Computed values

crystal & space group & case & functional & remark & result \\
\hline
Fe3NiSbAs7 & Pm, monoclinic & - & PBE & - & volume 16.2 Å³ per atom \\
B1 ScS(110) surface & - & 7.3 Å thick film & r2SCAN & - & density of states within about 0.2 eV of the Fermi level 0.562 states/eV per atom \\
In2AlAs2Sb(100) surface & Imm2, orthorhombic & 8.7 Å thick film & LDA & - & electron affinity 4.10 eV \\
In3GaAs2Sb2 & R3m, rhombohedral & V_In[0] (next to 3 As and 1 Sb), 32-atom simulation cell, with respect to the elemental phases & MACE-MPA-0 (machine-learned potential) & - & defect formation energy 1.59 eV \\
YSc3AlN5 & Cm & neutral N interstitial, 30-atom cell & r2SCAN & - & largest shift of a host atom 0.660 Å \\
BiSbTe3 & R3m, rhombohedral & two-dimensional crystal, 2L & PBEsol+D3(BJ) & doubtful & ionization potential 4.80 eV \\
beta-Ge3N4(0001) surface & - & 7.8 Å thick film & PBEsol+D3(BJ) & doubtful: it includes the strain energy of another functional's geometry & surface energy 2.35 J/m² \\
Hf2TaC3 & Immm & - & LDA & - & density of states within about 0.2 eV of the Fermi level 0.236 states/eV per atom \\